Simulation summary

compound, space group, method, C11 [GPa], C12 [GPa], C13 [GPa], C33 [GPa], C44 [GPa], C66 [GPa]
Pr2Fe2O3Se2, I4/mmm, r2SCAN, 191, 82.0, 56.3, 93.3, 41.7, 65.3